Calculated properties

At the r2SCAN+rVV10 level, anatase-type TiO2 containing 1 oxygen vacancy and 2 Ti-site Al for every 24 formula units (fully optimized lattice, most stable atomic arrangement found) (remark: this method missed its lab check; these methods wrongly put other TiO2 phases below rutile) shows an E − E_rutile of -2.9 meV per formula unit.

According to LDA, anatase TiO2:Ga,Ta (4 Ga and 4 Ta at Ti sites, 8-formula-unit cell) (fully optimized lattice, most stable atomic arrangement found) (remark: the same calculation in r2SCAN+rVV10 missed its lab check; these methods wrongly put other TiO2 phases below rutile) has an E − E_rutile of 30.2 meV per formula unit.

At the LDA level, the alpha-PbO2-type polymorph of TiO2 with 1 zinc and 1 tungsten co-substituted for titanium in every 8 formula units (fully optimized lattice, most stable atomic arrangement found) (remark: the same calculation in r2SCAN+rVV10 missed its lab check; these methods wrongly put other TiO2 phases below rutile; the α-PbO2-type cell's phonons weren't tested) shows an E − E_rutile of -30.4 meV per formula unit.

At the r2SCAN+rVV10 level, anatase-type TiO2 containing 1 oxygen vacancy and 2 Ti-site Nd for every 12 formula units (fully optimized lattice, most stable atomic arrangement found) (remark: this method missed its lab check; the rutile cell is partly reconstructed; the rutile cell can't hold a distortion that may lower it; the anatase cell is partly reconstructed; these methods wrongly put other TiO2 phases below rutile) shows an E − E_rutile of -42.1 meV per formula unit.

According to LDA, anatase-type TiO2 containing 1 oxygen vacancy and 2 Ti-site Al for every 16 formula units (fully optimized lattice, most stable atomic arrangement found) (remark: the same calculation in r2SCAN+rVV10 missed its lab check; these methods wrongly put other TiO2 phases below rutile) has an E − E_rutile of 7.1 meV per formula unit.

According to r2SCAN+rVV10, α-PbO2-type TiO2 with 1 Te for Ti in 16 formula units (stress-free) (remark: this method missed its lab check; these methods wrongly put other TiO2 phases below rutile; the α-PbO2-type cell's phonons weren't tested) has an E − E_rutile of -26.7 meV per formula unit.

According to PBEsol, anatase TiO2 with 1 Mg for Ti and 2 interstitial H in 16 formula units (lowest arrangement found, stress-free) (remark: the same calculation in r2SCAN+rVV10 missed its lab check; the rutile cell can't hold a distortion that may lower it; these methods wrongly put other TiO2 phases below rutile) has an E − E_rutile of -33.5 meV per formula unit.

At the r2SCAN+rVV10 level, the alpha-PbO2-type polymorph of TiO2 with 1 zinc and 2 tantalum co-substituted for titanium in every 8 formula units (fully optimized lattice, most stable atomic arrangement found) (remark: this method missed its lab check; these methods wrongly put other TiO2 phases below rutile; the α-PbO2-type cell's phonons weren't tested) shows an E − E_rutile of -28.7 meV per formula unit.

According to PBEsol, anatase TiO2:Y,P (1 Y and 1 P at Ti sites, 8-formula-unit cell) (fully optimized lattice, most stable atomic arrangement found) (remark: the same calculation in r2SCAN+rVV10 missed its lab check; the anatase cell is partly reconstructed; these methods wrongly put other TiO2 phases below rutile) has an E − E_rutile of -62.1 meV per formula unit.

According to r2SCAN+rVV10, brookite TiO2 with 2 Er substituting for Ti and 1 O vacancy per 16 formula units (fully optimized lattice, most stable atomic arrangement found) (remark: this method missed its lab check; the rutile cell can't hold a distortion that may lower it; these methods wrongly put other TiO2 phases below rutile; the brookite cell's phonons weren't tested) has an E − E_rutile of -18.7 meV per formula unit.

At the HSE06 on r2SCAN+rVV10 geometries level, anatase-type TiO2 containing 1 oxygen vacancy and 2 Ti-site Nd for every 8 formula units (fully optimized lattice, most stable atomic arrangement found) (remark: the same calculation in r2SCAN+rVV10 missed its lab check; the rutile cell is partly reconstructed; the anatase cell is probably only metastable; the anatase cell is partly reconstructed; these methods wrongly put other TiO2 phases below rutile) shows an E − E_rutile of -160.8 meV per formula unit.

According to LDA, baddeleyite-type TiO2 with 5 Hf for Ti in 8 formula units (one SQS supercell, lattice and ions fully relaxed) (remark: not checked against measurements; these methods wrongly put other TiO2 phases below rutile; the baddeleyite-type cell's phonons weren't tested) has an E − E_rutile of -145.5 meV per formula unit.

At the r2SCAN+rVV10 level, brookite TiO2 with 2 Al for Ti and 2 Ta for Ti in 8 formula units (lowest arrangement found, stress-free) (remark: this method missed its lab check; these methods wrongly put other TiO2 phases below rutile; the brookite cell's phonons weren't tested) shows an E − E_rutile of -18.1 meV per formula unit.

According to LDA, anatase TiO2:Pb,H (1 Pb replacing Ti, 2 interstitial H, 8-formula-unit cell) (fully optimized lattice, most stable atomic arrangement found) (remark: the same calculation in r2SCAN+rVV10 missed its lab check; these methods wrongly put other TiO2 phases below rutile) has an E − E_rutile of -97.4 meV per formula unit.

According to r2SCAN+rVV10, anatase-phase TiO2 in which tin replaces 1 of the titanium atoms in 16 formula units (vanishing stress tensor) (remark: this method missed its lab check; these methods wrongly put other TiO2 phases below rutile) has an E − E_rutile of 13.9 meV per formula unit.

According to r2SCAN+rVV10, anatase TiO2 with 2 Al for Ti and 1 O vacancy in 12 formula units (lowest arrangement found, stress-free) (remark: this method missed its lab check; these methods wrongly put other TiO2 phases below rutile) has an E − E_rutile of -23.5 meV per formula unit.